ordered GaTe0.25Se0.75 (P3m1) / r²SCAN+D3(BJ) / mh* (harmonic average over directions) 0.219 m_0
SrCaSn2O6 (P4/mmm) / PBE+rVV10L (remark: doubtful) / mh* (harmonic average over directions) 0.995 m_0
ordered Ga0.5Al0.5N (Cm) / DFT (PBE) / mh* (harmonic average over directions) 0.517 m_0
PbSrZr2O6 (Amm2) / DFT (PBE) (remark: doubtful) / mh* (harmonic average over directions) 1.579 m_0
MgZn2O3 (R3), pressurized to 15 GPa / DFT (PBEsol) / mh* (harmonic average over directions) 0.751 m_0
HfTiO4 (P-4m2), at 3 GPa / DFT-LDA (remark: doubtful) / mh* (harmonic average over directions) 1.073 m_0
ordered Ge0.5Sn2.5N4 (R-3m) / DFT (PBEsol) / mh* (harmonic average over directions) 0.790 m_0
Pb2ZrTiO6 (Pmm2), applied [100]–[001] shear of +2.25% / DFT (PBE) (remark: doubtful) / mh* (harmonic average over directions) 0.581 m_0
CdF2 (P42/mnm), (001)-plane biaxial strain: -2.4% / DFT (PBE) (remark: doubtful) / mh* (harmonic average over directions) 1.496 m_0
Cd3Mg4O7 (Imm2), uniaxial [010] strain of +0.5% / mBJ / mh* (harmonic average over directions) 1.799 m_0
InAlO3 (R32) / DFT (PBE) (remark: doubtful) / mh* (harmonic average over directions) 1.849 m_0
ordered W0.5Mo0.5Te2 (P-6m2) / rSCAN (remark: doubtful) / mh* (harmonic average over directions) 0.541 m_0